{"compound": "C10H4F3NO2S", "space_group": "P21/c", "system": "under 2 GPa pressure", "method": "LAK", "remark": "doubtful", "hole eff. mass (directional harmonic avg.) [m_e]": 4.099}